DFT results

## α-cristobalite SiO2(101) with 4.9 single silanols per nm², band of the Si-O stretch of OH bonded to Hf and Si (one mode per cell) at the reacting site after the step Hf-O-H* + SiCl4 → Hf-O-SiCl3* + HCl (earlier: HfCl4 binds at O-H and loses Cl as HCl, then H2O replaces the grafted group's Cl with OH, releasing HCl (three times)), 1.6 nm² cell
rev-vdW-DF2 results
remark: the product may have lower forms
average interatomic distance in the bonds that stretch: 1.686 Å